{"formula": "clean silicon (001) surface with a 2×1 reconstruction", "case": "reaction Ge2H6(g) → Ge2H5* + H* (dissociative adsorption) at the two atoms of one dimer (bare Si and bare Si), lateral cell area of 2.36 nm²", "xc": "HSE06-D3(BJ)//r2SCAN+rVV10", "remark": "r2SCAN+rVV10 missed its lab check on barriers", "activation barrier (from the adsorbed state) [eV]": 0.36, "transition-state energy (relative to the separated reactants) [eV]": -0.56, "reverse barrier [eV]": 2.37, "overall barrier (largest rise from any state to a later one) [eV]": 0.36}
{"formula": "bare tungsten(110)", "case": "reaction Mo(PhEt)2 → C16H19Mo* + H* (by C-H scission; Mo(PhEt)2 = bis(ethylbenzene)molybdenum) at a full inhibitor layer of butanethiol (bound by BuSH → C4H9* + S* + ½ H2; 2.7 per nm²), slab cell with a surface area of 1.48 nm²", "xc": "r2SCAN+rVV10", "remark": "not checked against measurements; an unconfirmed saddle; the inhibitors move aside, over an unknown barrier", "activation barrier (from the adsorbed state) [eV]": 1.61}
{"formula": "OH-terminated amorphous TiO2 (4.1 OH nm⁻²)", "case": "reaction HfCp2Cl2 → Hf(C5H5)2Cl* + Cl* (HfCp2Cl2 = dichlorobis(cyclopentadienyl)hafnium), slab cell with a surface area of 1.46 nm²", "xc": "optB88-vdW//r2SCAN+rVV10", "remark": "r2SCAN+rVV10 missed its lab check on barriers; one patch of a glass that a learned potential made", "activation barrier (from the adsorbed state) [eV]": 0.11, "transition-state energy (relative to the separated reactants) [eV]": -1.38}
{"formula": "GeSe2 with an amorphous structure", "case": "reaction Se-Se + HF → Se-F + H-Se of one molecule with one Se-Se bond, bond with min. ETS among those tested", "xc": "r2SCAN on r2SCAN+rVV10 geometries", "remark": "barely checked against measurements; a learned potential made the glass; probably about 0.2 eV too low, to judge by coupled cluster on molecules", "activation barrier (from the molecule's lowest state beside the bond) [eV]": 1.42}
{"formula": "bare TiN(100)", "case": "reaction EtSH → SEt* + H* (by S-H scission, with the H going to the surface's N; EtSH = ethanethiol), 1.16 nm² cell", "xc": "optB88-vdW//r2SCAN+rVV10", "remark": "r2SCAN+rVV10 missed its lab check on barriers", "activation barrier (from the adsorbed state) [eV]": 0.35, "transition-state energy (relative to the separated reactants) [eV]": -0.49}
{"formula": "OH-terminated amorphous HfO2 (6.7 OH nm⁻²)", "case": "reaction AlMe3 → AlMe2* + Me* (AlMe3 = trimethylaluminium), slab cell with a surface area of 1.19 nm²", "xc": "rev-vdW-DF2//r2SCAN+rVV10", "remark": "r2SCAN+rVV10 missed its lab check on barriers; one patch of a glass that a learned potential made", "activation barrier (from the adsorbed state) [eV]": 0.58, "transition-state energy (relative to the separated reactants) [eV]": -0.79}
{"formula": "amorphous SiO2 with 4.1 OH per nm²", "case": "reaction O-H* + Ru(EtCp)(dmpd) → O-Ru(EtCp)* + Hdmpd (Ru(EtCp)(dmpd) = (2,4-dimethylpentadienyl)(ethylcyclopentadienyl)ruthenium) at a full inhibitor layer of acetic acid (bound by AcOH + OH* → C2H3O2* + H2O; 3.4 per nm²), 1.45 nm² cell", "xc": "ωB97M-V//r2SCAN+rVV10", "remark": "not checked against measurements; crowded by its periodic images; from a constrained structure, not a true saddle; one patch of a glass that a learned potential made; the slab has a lower form", "activation barrier (from the adsorbed state) [eV]": 1.88}
{"formula": "clean Si(001)-2×1, strained by +3.0% in its plane, with its top layer of As", "case": "reaction 2 As (top layer) → As2(g) + a dimer vacancy (desorption of a group V dimer) at the two atoms of one dimer (bare As and bare As), lateral cell area of 2.51 nm²", "xc": "HSE06-D3(BJ)//r2SCAN+rVV10", "remark": "not checked against measurements; for the first to leave a perfect terrace; no saddle was found", "activation barrier [eV]": 6.55}
{"formula": "Cl-terminated Si(001)-(2×1) under −3.0% biaxial strain", "case": "reaction C (second layer) + Si (top layer) → C (top layer) + Si (second layer) (direct exchange between the top two layers; the two bonded atoms swap places directly, with no adatom or vacancy to help), lateral cell area of 2.22 nm²", "xc": "rev-vdW-DF2//r2SCAN+rVV10", "remark": "not checked against measurements", "activation barrier [eV]": 3.45, "reverse barrier (from an intermediate) [eV]": 2.16}
{"formula": "Ge(110) surface with all other surface sites capped by H", "case": "reaction GeH3* → GeH* + H2(g) (elimination from an adsorbed fragment; the group's H leaves with one of its own H atoms) at two bonded surface atoms (Ge-GeH3 and Ge-H), lateral cell area of 1.36 nm²", "xc": "r2SCAN+rVV10", "remark": "not checked against measurements; a higher saddle may lie on the way; a lower path may exist; the saddle covers only part of the step; the surface rearranged as it relaxed", "activation barrier [eV]": 1.73, "reverse barrier (from the adsorbed products) [eV]": 0.28}
{"formula": "otherwise H-covered Si(110)", "case": "reaction Si2H6(g) → Si2H5* + H* (dissociative adsorption; Si2H5 goes to the Ge atom and H to the Si atom) at two bonded surface atoms (bare Si and bare Ge), 1.25 nm² cell", "xc": "HSE06-D3(BJ)//r2SCAN+rVV10 with a CCSD(T) cluster correction", "remark": "r2SCAN+rVV10 missed its lab check on barriers", "activation barrier (from the adsorbed state) [eV]": 0.45, "transition-state energy (relative to the separated reactants) [eV]": -0.02, "reverse barrier [eV]": 2.22, "overall barrier (largest rise from any state to a later one) [eV]": 0.45}
{"formula": "bare amorphous InGaZnO4", "case": "etch step HBr(g) → Br (on 2 Zn) + H (on 1 O) (HBr splitting its H-Br bond, starting over In and O), 1.16 nm² cell", "xc": "r2SCAN+rVV10", "remark": "not checked against measurements; no saddle was found; one patch of a glass that a learned potential made", "activation barrier (from the start of the path) [eV]": 0.00}
{"formula": "AlN(0001), with NH2 on three in four of the top Al atoms and NH3 on the rest", "case": "reaction N-H* + Mo(NtBu)2(NMe2)2 → N-Mo(NtBu)(NHtBu)(NMe2)2* (Mo(NtBu)2(NMe2)2 = bis(tert-butylimido)bis(dimethylamido)molybdenum), 1.00 nm² cell", "xc": "optB88-vdW//r2SCAN+rVV10", "remark": "r2SCAN+rVV10 missed its lab check on barriers; a lower path may exist; crowded by its periodic images; the polar slab has an unscreened field; the saddle may be that of another motion", "activation barrier (from the adsorbed state) [eV]": 2.00, "transition-state energy (relative to the separated reactants) [eV]": 0.71}
{"formula": "β-Si3N4(0001) with surface group densities of 6.0 nm⁻² for OH and 6.0 nm⁻² for NH", "case": "etch step (*N)2(*NH)SiF + HF(g) → (*N)2SiF2···*NH2 (HF adding across the Si-N back bond (to *NH), with a neighbouring group of the surface as the proton's relay), 1.50 nm² slab model", "xc": "HSE06-D3(BJ)//r2SCAN+rVV10 with a ωB97M-V cluster correction", "remark": "r2SCAN+rVV10 missed its lab check on barriers; the surface is metastable, as it has a lower form", "activation barrier (from the adsorbed state) [eV]": 1.31, "transition-state energy (relative to the separated reactants) [eV]": 0.81, "reverse barrier [eV]": 0.51}
{"formula": "amorphous MoO3 with 4.1 OH/nm² (model of the native oxide on Mo)", "case": "reaction butanal → C4H7O* + H* (by C-H scission), slab cell with a surface area of 1.46 nm²", "xc": "rev-vdW-DF2//r2SCAN+rVV10", "remark": "r2SCAN+rVV10 missed its lab check on barriers; from a constrained structure, not a true saddle; its electronic state is in doubt; one patch of a glass that a learned potential made", "activation barrier (from the adsorbed state) [eV]": 2.16, "transition-state energy (relative to the separated reactants) [eV]": 1.19}
{"formula": "H-covered GaN(0001)", "case": "reaction H* + H* → H2(g) (recombinative desorption) at two neighbouring top atoms (In-H and Ga-H), H on three top atoms in four, 1.05 nm² cell", "xc": "ωB97M-V//r2SCAN+rVV10", "remark": "r2SCAN+rVV10 missed its lab check on barriers", "activation barrier [eV]": 1.82, "reverse barrier (from the adsorbed products) [eV]": 0.30, "overall barrier (largest rise from any state to a later one, desorption included) [eV]": 1.82}
{"formula": "bare molybdenum(110)", "case": "reaction phenol → OPh* + H* (by O-H scission), slab cell with a surface area of 1.12 nm²", "xc": "r2SCAN+rVV10", "remark": "this method missed its lab check on barriers", "activation barrier (from the adsorbed state) [eV]": 0.36, "transition-state energy (relative to the separated reactants) [eV]": -2.64}
{"formula": "disordered RuO2 layer on Ru(0001), with 3.8 OH per nm² (a model of ruthenium's native oxide)", "case": "reaction TiCl4 → TiCl3* + Cl*, slab cell with a surface area of 1.57 nm²", "xc": "r2SCAN+rVV10", "remark": "this method missed its lab check on barriers; a lower path may exist; a structure isn't fully relaxed; its electronic state is in doubt; one patch of a glass that a learned potential made; the reference surface relaxed to a lower form", "activation barrier (from the adsorbed state) [eV]": 1.05, "transition-state energy (relative to the separated reactants) [eV]": -1.16}
{"formula": "hydroxylated monoclinic ZrO2(-111), with 4.5 bridging OH per nm², carrying the product of O-H* + Ru(tmm)(CO)3 → O-Ru(CO)3(tmm·H)*", "case": "reaction Ru(CO)3(tmm·H)* + H2 → Ru(CO)2(tmm·H)(H2)* + CO, slab cell with a surface area of 1.33 nm²", "xc": "rev-vdW-DF2//r2SCAN+rVV10", "remark": "not checked against measurements; a lower path may exist; the ligand could probably leave far faster unaided", "activation barrier (from the adsorbed state) [eV]": 0.98, "transition-state energy (relative to the separated reactants) [eV]": 0.85}
{"formula": "amorphous WO3 with 4.1 OH/nm² (model of the native oxide on W)", "case": "reaction O-H* + HfCp2Cl2 → O-Hf(C5H5)2Cl* + HCl (HfCp2Cl2 = dichlorobis(cyclopentadienyl)hafnium), slab cell with a surface area of 1.46 nm²", "xc": "HSE06-D3(BJ)//r2SCAN+rVV10", "remark": "r2SCAN+rVV10 missed its lab check on barriers; a lower path may exist; a structure isn't fully relaxed; one patch of a glass that a learned potential made", "activation barrier (from the adsorbed state) [eV]": 0.72, "transition-state energy (relative to the separated reactants) [eV]": -0.52}
{"formula": "Ru(0001) with 4.0 Cl/nm² on the terrace", "case": "etch step *RuOCl2 + *Cl → RuOCl3(g) (the Ru is an adatom, and takes Cl from the terrace), A = 1.01 nm² per surface cell", "xc": "r2SCAN+rVV10", "remark": "not checked against measurements; the saddle may be that of another motion", "activation barrier [eV]": 0.57, "reverse barrier (from the adsorbed products) [eV]": 0.15}
{"formula": "bare Cu(111)", "case": "reaction Co(CO)3(NO) → Co(CO)3* + NO*, 0.88 nm² cell", "xc": "RPBE//r2SCAN+rVV10", "remark": "r2SCAN+rVV10 missed its lab check on barriers; a structure isn't fully relaxed", "activation barrier (from the adsorbed state) [eV]": 0.18, "transition-state energy (relative to the separated reactants) [eV]": 1.33}
{"formula": "hydroxylated α-Al2O3 substrate, (0001) face, bridging OH site density 15.3 nm⁻²", "case": "reaction O-H* + O-Zr(C5H5)(NMe2)2* → (O)2Zr(C5H5)(NMe2)* + HNMe2 (later ligand exchange; following O-H* + ZrCp(NMe2)3 → O-Zr(C5H5)(NMe2)2* + HNMe2; the grafted Zr is bonded to one O and two OH of the surface), lateral cell area of 1.37 nm²", "xc": "r2SCAN+rVV10", "remark": "this method missed its lab check on barriers; no saddle was found", "activation barrier (from the start of the path) [eV]": 0.00, "overall barrier (largest rise from any state to a later one, desorption included) [eV]": 0.57}
{"formula": "Al(111) with 8.2 F/nm² on the terrace", "case": "etch step *AlF + *F → AlF2(g) (the Al is an adatom, and takes F from the terrace), A = 1.10 nm² per surface cell", "xc": "rev-vdW-DF2//r2SCAN+rVV10", "remark": "not checked against measurements; other bonds change too", "activation barrier (from the start of the path) [eV]": 0.04, "reverse barrier (from the adsorbed products) [eV]": 0.58}